DFT results

Task: estimate the r²SCAN+rVV10 result for BaSrTiS4 (space group P21/m) (remark: has imaginary modes; without LO-TO splitting).
Answer: highest Γ-point phonon frequency 477 cm⁻¹

Q: What does r²SCAN+U give for Ga2AlVO6 (space group C2/c)?
A: The heat capacity per unit mass at constant volume and 298 K is 0.558 J g⁻¹ K⁻¹.

Task: estimate the r²SCAN+SOC result for free holes in chalcopyrite zinc germanium diphosphide.
Answer: S at carrier concentration 1e+18 cm⁻³ and T = 600 K 607 μV K⁻¹, S at carrier concentration 1e+19 cm⁻³ and T = 600 K 410 μV K⁻¹, S at carrier concentration 1e+20 cm⁻³ and T = 600 K 227 μV K⁻¹ and S at carrier concentration 1e+21 cm⁻³ and T = 600 K 82 μV K⁻¹

Q: What does HSE06+SOC give for free holes in palladous sulfate (PdSO4) (space group C2/c) (remark: The holes are so heavy that they may hop rather than move in bands, which the calculation assumes)?
A: The S at carrier concentration 1e+18 cm⁻³ and T = 900 K is 832 μV K⁻¹, the S at carrier concentration 1e+19 cm⁻³ and T = 900 K is 634 μV K⁻¹, the S at carrier concentration 1e+20 cm⁻³ and T = 900 K is 435 μV K⁻¹ and the S at carrier concentration 1e+21 cm⁻³ and T = 900 K is 235 μV K⁻¹.